{"compound": "NaBi intermetallic", "system": "(110) slab, ~12 Å thick ({100} of the parent cubic lattice), outermost Na replaced by Cd", "method": "PBEsol", "average nearest-neighbor distance ⟨dNN⟩ [Å]": 3.350, "thickness t measured between outermost atomic centres [Å]": 9.590, "minimum distance d_min from a substitution site to any atom in the rest of the slab [Å]": 3.328}
{"compound": "PtRu2GaAl2 intermetallic", "space_group": "Cmmm, No. 65", "system": "(1 0 0) face, slab thickness = 8.5 Å", "method": "PBE", "average nearest-neighbor distance ⟨dNN⟩ [Å]": 2.588, "height difference between the highest and lowest nuclei in the film [Å]": 6.728, "shortest interatomic contact [Å]": 2.565}
{"compound": "AlGa2AsSb2(1 0 0) surface", "space_group": "Imm2, No. 44", "system": "slab thickness = 8.6 Å", "method": "r2SCAN", "average nearest-neighbor distance ⟨dNN⟩ [Å]": 2.549, "height difference between the highest and lowest nuclei in the film [Å]": 7.023, "shortest interatomic contact [Å]": 2.428}
{"compound": "PtSnS3Se", "space_group": "Pm, No. 6", "system": "two-dimensional crystal, 1-layer-thick film", "method": "PBE+D3(BJ)", "average nearest-neighbor distance ⟨dNN⟩ [Å]": 2.445, "thickness t measured between outermost atomic centres [Å]": 2.838, "lattice parameter along the a axis [Å]": 3.646, "b lattice parameter [Å]": 6.299}
{"compound": "TiCo3 intermetallic", "system": "(111) slab, thickness of about 8 Å, with substitution of the outermost Co by Rh", "method": "PBEsol", "average nearest-neighbor distance ⟨dNN⟩ [Å]": 2.476, "thickness t measured between outermost atomic centres [Å]": 6.300, "minimum distance d_min from a substitution site to any atom in the rest of the slab [Å]": 2.513}
{"compound": "rock-salt AlAs(0 0 1) surface", "space_group": "Fm-3m, No. 225", "system": "slab thickness = 5.2 Å", "method": "r2SCAN", "average nearest-neighbor distance ⟨dNN⟩ [Å]": 2.513, "height difference between the highest and lowest nuclei in the film [Å]": 3.114, "shortest interatomic contact [Å]": 2.513}
{"compound": "CoNi2Cu intermetallic", "space_group": "Pmm2, No. 25", "system": "(1 1 0) face, slab thickness = 6.0 Å", "method": "PBEsol", "average nearest-neighbor distance ⟨dNN⟩ [Å]": 2.414, "height difference between the highest and lowest nuclei in the film [Å]": 4.157, "shortest interatomic contact [Å]": 2.393}
{"compound": "PdTeSe(0 0 1) surface", "space_group": "C2/m, No. 12", "system": "slab thickness = 5.8 Å", "method": "PBE", "average nearest-neighbor distance ⟨dNN⟩ [Å]": 2.550, "height difference between the highest and lowest nuclei in the film [Å]": 3.039, "shortest interatomic contact [Å]": 2.514}
{"compound": "titanium tin selenide (TiSnSe4)", "space_group": "C2/m, No. 12", "system": "two-dimensional crystal, 2-layer-thick film", "method": "PBE+D3(BJ)", "average nearest-neighbor distance ⟨dNN⟩ [Å]": 2.591, "thickness t measured between outermost atomic centres [Å]": 9.193, "mean interlayer d-spacing [Å]": 5.992}
{"compound": "rock-salt NaCl", "space_group": "Fm-3m", "system": "(110) surface, 6.0 Å film", "method": "PBE", "average nearest-neighbor distance ⟨dNN⟩ [Å]": 2.784, "height difference between the highest and lowest nuclei in the film [Å]": 3.997, "shortest interatomic contact [Å]": 2.736}
{"compound": "InScZnO4", "space_group": "R3m", "system": "(11-20) surface, 5.1 Å film", "method": "PBEsol", "average nearest-neighbor distance ⟨dNN⟩ [Å]": 1.963, "height difference between the highest and lowest nuclei in the film [Å]": 3.519, "shortest interatomic contact [Å]": 1.885}
{"compound": "hcp Ni", "space_group": "P63/mmc", "system": "(0001) surface, 8.0 Å film", "method": "PBEsol", "average nearest-neighbor distance ⟨dNN⟩ [Å]": 2.433, "height difference between the highest and lowest nuclei in the film [Å]": 5.974, "shortest interatomic contact [Å]": 2.433}
{"compound": "NiAuCu2In2 intermetallic", "space_group": "P3m1, No. 156", "system": "(11-20) face, slab thickness = 6.6 Å", "method": "PBEsol", "average nearest-neighbor distance ⟨dNN⟩ [Å]": 2.626, "height difference between the highest and lowest nuclei in the film [Å]": 4.857, "shortest interatomic contact [Å]": 2.547}
{"compound": "copper indium selenide (CuInSe2)", "space_group": "R3m, No. 160", "system": "(11-20) face, slab thickness = 4.2 Å", "method": "PBE", "average nearest-neighbor distance ⟨dNN⟩ [Å]": 2.460, "height difference between the highest and lowest nuclei in the film [Å]": 2.713, "shortest interatomic contact [Å]": 2.352}
{"compound": "tetragonal SnP(1 0 0) surface", "system": "slab thickness = 9.5 Å", "method": "PBEsol", "average nearest-neighbor distance ⟨dNN⟩ [Å]": 2.600, "height difference between the highest and lowest nuclei in the film [Å]": 7.527, "shortest interatomic contact [Å]": 2.580}
{"compound": "Al2In3P2As3(11-20) surface", "space_group": "R3m, No. 160", "system": "slab thickness = 8.3 Å", "method": "r2SCAN", "average nearest-neighbor distance ⟨dNN⟩ [Å]": 2.452, "height difference between the highest and lowest nuclei in the film [Å]": 7.156, "shortest interatomic contact [Å]": 2.314}